formula, symmetry, case, method, remark, result
h-boron nitride, P63/mmc, "boron–nitrogen divacancy, at the measured lattice, charge 0, atom: B with 3 N at 1.45 to 1.54 Å, 2.1 Å from the defect", r²SCAN, -, Bader charge of B (ground state) 2.18 e; change in the Bader charge of B (from the perfect crystal) -0.04 e
Pb2ZrTiO6, R3m, Nb on Zr's site, DD-RSH-CAM, -, "distance from the Nb atom to its nearest neighbour, O (charge +1) 1.85 Å; displacement of the Nb atom from the lattice site (charge +1) 0.02 Å; distance from the Nb atom to its nearest neighbour, O (charge 0) 1.84 Å; displacement of the Nb atom from the lattice site (charge 0) 0.04 Å; distance from the Nb atom to its nearest neighbour, O (charge -1) 1.87 Å; displacement of the Nb atom from the lattice site (charge -1) 0.05 Å"
reaction Co(CH3CH(CH3)NCHCHNC(CH3)CH3)(iPr-dad)* → Co(iPr-dad)* + CH3CH(CH3)NCHCHNC(CH3)CH3* on Al/Co-terminated CoAl(110), -, "iPr-dad: 1,4-diisopropyl-1,4-diazabutadiene", harmonic transition-state theory on RPBE//rev-vdW-DF2, "the program warned about an electronic state; the barrier may be far too high, as the path may not begin at the reactant's lowest pose", log10 of the forward rate constant in s⁻¹ (200 °C) 1.6; log10 of the forward rate constant in s⁻¹ (300 °C) 3.6; log10 of the forward rate constant in s⁻¹ (400 °C) 5.0
alpha-quartz silicon(IV) oxide, -, "S-on-O substitution, N↑ − N↓ equivalent to 0 μB at q = +2 and 1 μB at q = +1", HISS, it has rearranged away from the named sites; the same atoms are lower as another defect; a lower electronic state was found; one vibration describes it poorly; such values missed their lab check, "Huang Rhys factor (charge +2, from the geometry of charge +1) 55; effective phonon energy (charge +2, along the +2/+1 configuration coordinate) 41 meV; Huang Rhys factor (charge +1, from the geometry of charge +2) 210; effective phonon energy (charge +1, along the +2/+1 configuration coordinate) 17 meV; emission width at 0 K (electron capture at charge +2) 0.79 eV"
CH3C(CH2)CH3_ads → CH3C(CH)CH3_ads + H_ads on silicon-terminated TaSi2(10-12), -, -, rev-vdW-DF2, -, C-H distance in the transition state (breaking bond) 1.76 Å; magnitude of the transition state's imaginary frequency (rigid slab) 890 cm-1; net Bader charge on the adsorbate in the transition state -1.55 e; zero-point correction to the forward barrier -0.14 eV
Cl atom loss from gaseous MoOClBr to form MoOBr, -, -, PBE0-D3(BJ)//ωB97X-D3(BJ), not checked against measurements, bond dissociation energy at 0 K 4.39 eV
BaAu5, P6/mmm, r2SCAN lattice parameters and atomic positions, r2SCAN + Boltzmann transport with a constant relaxation time, this method missed its lab check on Hall coefficients for a constant mean free path; a component's sign depends on the scattering that is assumed; so anisotropic that a polycrystal's value can lie far from the mean, ordinary weak-field Hall coefficient at 295 K (negative if electron-like) (field along a) 0.382 ×10⁻¹⁰ m³/C; ordinary weak-field Hall coefficient at 295 K (negative if electron-like) (field along c) -3.17 ×10⁻¹⁰ m³/C; ordinary weak-field Hall coefficient at 295 K (negative if electron-like) (averaged over directions) -0.803 ×10⁻¹⁰ m³/C
aqueous cleavage of the Si-O bond of Si(CH(CH3)2)(OH)2-OSiH3 (a cluster model of a low-k film or a silane's monolayer) by OH⁻, -, "3 additional explicit H₂O, etchant at 1 mol L⁻¹, associative reaction path", PBE0-D3(BJ)/SMD//B3LYP-D4, this method missed its lab check; the change with temperature is unreliable, "log10 of the Eyring rate per bond in s⁻¹ (80 °C, 1 mol/L of etchant) 3.2"
"MFM capacitor at 0 V (ferroelectric: Pca21 Hf0.5Zr0.5O2 (111), both electrodes: Ag (111))", -, "tFE = 6 cation layers, ordered alloy, Ag (FCC) strained to match the FE, single domain, abrupt metal/FE interfaces, P = 0 for cubic fluorite", RPBE on r2SCAN+rVV10 geometries, the same calculation in r2SCAN+rVV10 missed its lab check; the electrode is strained by up to 6.6%; an electrode reconstructed; includes any change in the interface's bonding, change in the electron barrier on polarization switching (pointing away from the electrode minus toward it) 0.64 eV
bare Mo(110), -, "reaction Mo(CO)6 → Mo(CO)5* + CO* at a full inhibitor layer of HCOOH (bound by HCOOH → CHO2* + ½ H2; 7.2 per nm²), 1.54 nm² cell, gas at 10 Pa", transition-state theory on rev-vdW-DF2//r2SCAN+rVV10, "not checked against measurements; the inhibitors move aside, over an unknown barrier; with estimated vibrations", "log10 of the net rate per site in s⁻¹, ignoring competing reactions (150 °C) -38.6; log10 of the net rate per site in s⁻¹, ignoring competing reactions (250 °C) -31.9; log10 of the net rate per site in s⁻¹, ignoring competing reactions (350 °C) -27.3"
Si(111) with one H on each top Si atom, -, "etch step H2O2(g) → H2O (near the surface, with no covalent bond to it) + O (on a further Si and a further H), with the surface's Si-H parted (the first reaction of H2O2 near the Si-H end group's bond of (*Si)3SiH), 1.15 nm² slab cell", r2SCAN+rVV10, not checked against measurements, adsorption energy before reaction (negative if bound) -0.18 eV; reaction energy (from the separated reactants to the product) -4.50 eV
Cu2O(100) with 5.6 bridging OH per nm² (a model of copper's native oxide), -, "reaction Hf(NMe2)4 → Hf(NMe2)3* + NMe2* (Hf(NMe2)4 = tetrakis(dimethylamido)hafnium) at a full inhibitor layer of aniline (bound by aniline + OH* → C6H6N* + H2O; 4.2 per nm²), 1.43 nm² cell, gas at 10 Pa", transition-state theory on HSE06-D3(BJ)//r2SCAN+rVV10, "not checked against measurements; from a constrained structure, not a true saddle; with estimated vibrations", log10 of the rate constant of the reaction from the adsorbed state in s⁻¹ (250 °C) -47.3
hydroxylated wz-ZnO(0001) slab with a bridging OH surface density of 5.6 nm⁻², -, "reaction Hf(NMe2)4 → Hf(NMe2)3* + NMe2* (with further changes of bonds; Hf(NMe2)4 = tetrakis(dimethylamido)hafnium), A = 1.08 nm², P = 10 Pa", transition-state theory on optB88-vdW//r2SCAN+rVV10, r2SCAN+rVV10 missed its lab check on sticking probabilities; crowded by its periodic images; includes a rearrangement of the surface; other bonds change too; the polar slab has an unscreened field; the saddle may be that of another motion; with estimated vibrations, "log10 of the net rate per site in s⁻¹, ignoring competing reactions (150 °C) 4.1; log10 of the net rate per site in s⁻¹, ignoring competing reactions (250 °C) 4.1; log10 of the net rate per site in s⁻¹, ignoring competing reactions (350 °C) 4.0; log10 of the net rate per site in s⁻¹, ignoring competing reactions (450 °C) 3.9"
the gas-phase abstraction TiI4 + CH3 → TiI3 + CH3I, -, -, r2SCAN-D4//ωB97X-D3(BJ), the same calculation in ωB97M-V missed its lab check on transition metals' reaction enthalpies, reaction enthalpy at 298 K 34.6 kJ/mol
CH3NCNCH2 adspecies on the Si termination of CoSi2(111), -, -, rev-vdW-DF2, -, net Bader charge on the adsorbate -1.45 e; work function change on adsorption (one adsorbate per 1.12 nm²) -0.20 eV; highest harmonic wavenumber of the adsorbate 3026 cm-1
titanium(IV) carbide, Fm-3m, "vacancy-assisted Au migration, C-site substitutional–vacancy pair, vacancy also on the C site", optB86b-vdW on r2SCAN geometries, not checked against measurements; activation energies built on it missed their lab check, migration barrier (in all three dimensions) 3.12 eV; top of the highest hop in which the guest moves (above the lowest guest-vacancy pair) 1.73 eV